CdZnS2 (P-4m2) (+1.6% uniaxial strain along [001], other dimensions held) was studied in GLLB-SC, where its computed lowest direct band-gap energy E_dir equals 2.631 eV.
Within PBEsol, AuCsS2 (#127) is found to have a computed lowest direct band-gap energy E_dir of 1.472 eV.
Mg2N4SiSn (#121) (-3% uniaxial strain parallel to [100]) was studied in PBEsol+D3(BJ), where its computed lowest direct band-gap energy E_dir equals 1.894 eV.
AlGaInSb3 (#9) was studied in HSE06, where its computed lowest direct band-gap energy E_dir equals 1.000 eV.